Computed values

We ran PET-OMat-S (machine-learned potential) on Nb2PtPdSi2 (Pmn2_1, No. 31) (+1% biaxial strain parallel to (001)) and found that its volume per atom is 15.5 A^3/atom.
We ran rev-vdW-DF2 on InGa3S4 (P3m1) (-1% biaxial strain in the (0001) plane) and found that its volume per atom is 22.6 A^3/atom.